Calculated properties

* thermal ALD of Ir on Ir(100) from Ir(acac)(CO)2, then N2H4, doses: 10 Pa for 2 s then 100 Pa for 10 s, with 5 s purges, acac: acetylacetonate: a mean-field microkinetic model on optB88-vdW//rev-vdW-DF2 (worse than guessing on published processes) (remark: this model missed its lab check; the model has no sink for the precursor's carbon, so any that stays limits growth; no growth of Ir, with solid C favoured; that may be false, as this functional puts deposition too far uphill) net areal density of Ir atoms added per cycle at 100 °C 0.00 atoms/nm², net areal density of Ir atoms added per cycle at 200 °C 0.017 atoms/nm²